Calculated properties

Compound	Space group	Theory	Interband ε_2 averaged over 800–2500 nm
ZnNbHf	Amm2, #38	r2SCAN	47